Calculated properties

| Formula | Space group | Theory | Intensity reflection coefficient at 450 nm [%] | Intensity reflection coefficient at 550 nm [%] | Intensity reflection coefficient at 633 nm [%] | Intensity reflection coefficient at 650 nm [%] |
|---|---|---|---|---|---|---|
| Ag₂Pd₂Ca₅ | Cmce | r²SCAN | 51 | 57 | 61 | 62 |